A Ru-on-Ti substitution in cubic SrTiO3 (Pm-3m, #221) was studied in DFT-HSE06, where its shortest Ru–O bond length, q = +1 equals 1.93 Å, its magnitude of the Ru displacement from its lattice site for defect charge +1 equals 0.00 Å, its shortest Ru–O bond length, q = 0 equals 1.92 Å, its magnitude of the Ru displacement from its lattice site for defect charge 0 equals 0.00 Å, its shortest Ru–O bond length, q = -1 equals 2.00 Å and its magnitude of the Ru displacement from its lattice site for defect charge -1 equals 0.00 Å.